the gas-phase dissociative electron attachment e⁻ + SnHMe2 → SnMe2⁻ + H was studied in r2SCAN-D4//ωB97X-D3(BJ) (remark: not checked against measurements), where its thermochemical threshold at 0 K equals 1.16 eV.
Within r2SCAN+rVV10 on rev-vdW-DF2 geometries, an ordered monolayer of the phosphonic acid C11H23O3P (R-PO(OH)2 → RPO3H* + H*, R = undec-10-enyl, H* on a surface anion) on pristine (0001) face of the α polymorph of Al2O3 (areal density 5.11 nm⁻², 1-molecule supercell) (remark: not checked against measurements; protons moved, so the layer isn't quite the equation's product; includes a rearrangement of the surface) is found to have an energy of reaction per attached molecule starting from the unfunctionalised substrate and the gas (negative if downhill) of -4.54 eV.
the formation of Ir(CH2CHCH2)2* and CH3CHCH2* from Ir(CH2CHCH2)3* and H* on the Si-terminated (011) facet of IrSi (unit cell with b < a < c) was studied in RPBE//rev-vdW-DF2 (remark: DFT didn't follow the whole path), where its ETS − EIS, with the reactants adsorbed separately as the initial state equals 1.06 eV.
An O atom (bonded to 1 In and 3 Zn; 3.15 Å from the defect) at interstitial H (charge +1; as a hydroxyl; nearest metals Zn at 2.5 Å, Zn at 2.5 Å, Zn at 2.6 Å, Zn at 2.7 Å and Zn at 2.8 Å) in amorphous InZnO_x (In/Zn = 1/5) was studied in DFT-r2SCAN (remark: such values missed their lab check; a learned potential made the glass; includes a lasting rearrangement of the glass), where its ¹⁷O NMR quadrupolar coupling parameter C_Q equals 2.48 MHz and its electric field gradient asymmetry parameter equals 0.26.
An O atom (bonded to 4 In; 2.90 Å from the defect) at an O vacancy holding two H (charge +2; as one H on metal and a hydroxyl; the missing O was bonded to 3 In and 1 Zn; nearest metals Zn at 1.9 Å, In at 2.1 Å, In at 2.2 Å, In at 2.4 Å and In at 3.6 Å) in amorphous oxide with a metal composition of In:Ga:Zn = 4:1:1 was studied in LAK on r2SCAN geometries (remark: such values missed their lab check; a learned potential made the glass), where its ¹⁷O NMR quadrupolar coupling parameter C_Q equals 1.34 MHz.
Within LAK on r2SCAN+rVV10 geometries, 2H-MoS2:N (P63/mmc, 6.25% S-site substitution, [N] = 2.3×10²¹ cm⁻³) (layered bulk, neutral dopants in a periodic supercell, undoped r2SCAN+rVV10 lattice parameters, without SOC) (remark: not checked against measurements; its carriers are neither clearly free nor bound) is found to have a ΔEC on doping (host-core aligned) of 0.130 eV, a retained spectral weight at the conduction band minimum (CBM) of 87 % and a N character at the bottom of the conduction band of 0.7 %.
Within DFT-HSE06, monoclinic (P21/c) ZrO2 with Ga on 6.25% of the cation sites and F on 3.12% of the anion sites (stress-free, one quasi-random Zr30Ga2O62F2 cell) is found to have a one third of the trace of the static dielectric tensor at fixed strain of 18.8, a lowest eigenvalue of the clamped static dielectric tensor of 16.0, an intermediate principal static dielectric constant at constant strain of 19.9 and a largest principal static εr at constant strain of 20.6.
GaEt3 adsorbed on Ge(100)-(2×1), with one H on each dimer atom (intact molecule, surface coverage 0.78 nm^-2) was studied in rev-vdW-DF2//r2SCAN+rVV10 (remark: not checked against measurements), where its E_ads (negative for stable adsorption) equals -0.61 eV.
Within scalar-relativistic r2SCAN, the isolated neutral V–Y diatomic system (lowest electronic state identified) is found to have a relative energy E_rel of the second-lowest vs. the lowest electronic configuration found at 1.8 Å of 0.13 eV, a relative energy E_rel of the second-lowest vs. the lowest electronic configuration found at 2 Å of 0.02 eV and a relative energy E_rel of the second-lowest vs. the lowest electronic configuration found at 2.2 Å of 0.15 eV.
LiIrAl2 (space group Fm-3m, No. 225) (grain-boundary-free, perfectly rough surfaces (p = 0), orientationally averaged) was studied in r2SCAN+SOC + a Boltzmann size-effect model (remark: not checked against measurements; its bulk resistivity comes from a calculation that missed its lab check), where its ρ_film (5 nm, 295 K) equals 19.9 uOhm cm, its ρ_film (10 nm, 295 K) equals 15.6 uOhm cm, its ρ_film (20 nm, 295 K) equals 13.3 uOhm cm and its ρ_film (50 nm, 295 K) equals 11.9 uOhm cm.
Within ωB97M-V//ωB97X-D3(BJ), gaseous IrOBr2 (name: dibromooxoiridium) (remark: not checked against measurements) is found to have an adiabatic IP of 9.49 eV, an electron affinity at the fixed neutral geometry of 2.60 eV, an adiabatic electron affinity EA_ad of 2.95 eV and a VDE of the anion of 3.50 eV.
Within CCSD(T)//ωB97X-D3(BJ), the gas-phase dissociative electron attachment e⁻ + Ge(OH)(OiPr) → Ge(OH) + OiPr⁻ (remark: not checked against measurements) is found to have a thermochemical threshold at 0 K of 2.34 eV.
Within DFT-r2SCAN, an O atom (bonded to 2 In and 1 Ga; 2.68 Å from the defect) at interstitial H (charge -1; as H on metal; nearest metals Ga at 1.5 Å, Ga at 2.5 Å, In at 2.6 Å, In at 3.0 Å and In at 3.1 Å) in amorphous oxide with a metal composition of In:Ga:Zn = 2:2:1 (remark: not checked against measurements; a learned potential made the glass; usually not the lowest form at this charge; includes a lasting rearrangement of the glass; without the cell's charged background, about 0.2 eV higher per unit of positive charge; with the core hole its sign may differ) is found to have an initial-state O 1s core-level shift (CLS) from the mean O binding energy in the defect-free film of -0.51 eV and a defect-induced initial-state shift in the O 1s binding energy of the same atom of -0.10 eV.
A surface Ru atom (bonded to 2 H and 9 Ru; level with the adsorbate-free surface's top heavy atom; one of 2 alike) beside reacted 3-hexyne (turned into C6H11 (with H from the slab, on H and Ru)) on ruthenium (0001) bearing a complete H adlayer in the fcc positions (adsorbed at a surface density of 0.99 × 10¹⁴ per cm²) was studied in r2SCAN on r2SCAN+rVV10 geometries (remark: other products may be lower), where its Ru Bader charge (ground state) equals 0.15 e and its Bader charge on core-ionised Ru, counting the hole's positive charge equals -0.16 e.
a freestanding (101)-oriented HfO2 thin film 8 cation layers thick, cut from the ferroelectric orthorhombic Pca2_1 phase (polar axis along c, 1 O per surface replaced by 2 F each, per 36 Å² cell) was studied in r2SCAN on r2SCAN+rVV10 geometries (remark: not checked against measurements), where its energy of the uncleaved crystal above the bulk monoclinic phase (space group P21/c) equals 61.7 meV per cation.
Within DFT-HSE06, the Al-N pair (AlZn–NO) in InGaZnO4 (space group P2/m, No. 10) (Ga and Zn ordered in rows, charge +1, spin 1/2, on the O site with 2 Ga and 2 Zn at a mean 2.03 Å, about Cs symmetry, nucleus: Zn with 4 O at 1.93 to 2.03 Å, 2.55 Å from the atom with the most spin) (remark: the isotropic part lacks core polarization) is found to have an isotropic hyperfine coupling constant of ⁶⁷Zn of -15.7 MHz and a Zn-67 anisotropic HFCC A_dip (A∥ = A_iso + 2A_dip) of 2.05 MHz.
As on Si's site next to P on Si's site in alpha-quartz SiO2 (space group P3221) (charge -1, spin 1/2, about C1 symmetry, nucleus: O with 1 Si at 1.59 Å and 1 As at 1.82 Å, 1.82 Å from the atom with the most spin) was studied in DFT-HSE06 (remark: this charge is never the stable one), where its p contribution to the site's PAW-sphere spin magnetisation equals 0.025 electrons.
Within DFT-r2SCAN, polar orthorhombic ZrO2 doped with 6.25% Y (cation-site basis) with both compensating (1.56%) and uncompensated (1.56%) vacancies on the O sites (cell and ions relaxed to zero stress, single Zr30Y2O62 SQS cell, single-domain state, 1 along the long axis, 3 along P measured from the fluorite phase) (remark: not checked against measurements) is found to have a stiffness matrix element C11 of 332 GPa, a stiffness matrix element C22 of 367 GPa, a stiffness matrix element C33 of 363 GPa, a stiffness matrix element C23 of 123 GPa, a stiffness matrix element C13 of 105 GPa and a stiffness matrix element C12 of 134 GPa.
one Na atom on free-standing monolayer h-BN with a single N vacancy (where it lands from above) was studied in r2SCAN+rVV10 (remark: this method missed its lab check), where its height above the mid-plane of the sheet equals 2.30 Å.
an antiparallel bilayer of MoSe2 on WSe2 sliding from AbA BaB to AbA CbC stacking (site letters run upward, cations lowercase and anions uppercase, layers constrained to equal in-plane lattice constants) was studied in rev-vdW-DF2 (remark: not checked against measurements; sensitive to the choice of valence shells), where its Eb per unit area between layers stacked AbA BaB equals 22.89 meV/Å², its sliding barrier Eb from the AbA BaB state equals 28.93 meV per unit cell, its area-normalised barrier to interlayer sliding from AbA BaB stacking equals 3.075 meV/Å², its energy barrier for sliding out of the AbA CbC configuration equals 3.98 meV per unit cell and its max. interlayer shear stress (initial stacking AbA BaB) equals 634 MPa.
the third transition state in the aqueous cleavage of the Si-O bond of Si(OSiH3)F2-OSiH3 (a cluster model of SiO2) by water (helped by H3PO4) (3 further explicit waters, etchant at 1 mol/L, associative path; at this point: H transfer) was studied in B3LYP-D4/C-PCM, where its distance between the central Si and the leaving O equals 1.828 Å and its unsigned wavenumber of the imaginary mode equals 571 cm⁻¹.
Within r2SCAN+rVV10, CF4 on chlorinated rutile TiO2(110) (2.6 terminal Cl and 2.6 bridging Cl per nm²) (intact molecule, surface coverage 0.87 nm^-2) is found to have a sum of the net atomic Bader charges over the adsorbate of -0.02 e and an adsorbate-induced shift of the vacuum level of -0.24 eV.
Within r2SCAN on r2SCAN+rVV10 geometries, a surface O atom (bonded to 2 H and Zn; donating 2 H bonds to O; 0.6 Å above the adsorbate-free surface's top heavy atom) beside intact adsorbed MoO2Cl2 on hydroxylated wurtzite ZnO(0001) (5.6 bridging OH/nm²) (adsorbed at a surface density of 0.92 × 10¹⁴ per cm²) (remark: the slab has an unscreened polarization field; partly dissociated, with a bond stretched by over 18%; a bond of the surface opens) is found to have an O Bader charge (ground state) of -1.32 e and a Bader charge on core-ionised O, counting the hole's positive charge of -1.02 e.
Within harmonic transition-state theory on RPBE//rev-vdW-DF2, the decomposition of surface-bound BCl2 to surface-bound BCl and chlorine adatom on Ir(111) is found to have a decadic logarithm of the forward rate coefficient in s⁻¹ at 200 °C of 12.2, a decadic logarithm of the forward rate coefficient in s⁻¹ at 300 °C of 12.3, a decadic logarithm of the forward rate coefficient in s⁻¹ at 400 °C of 12.4 and a log10 of the reverse rate coefficient in s⁻¹ per surface site at 300 °C, for unit coverages of the reacting species of 6.3.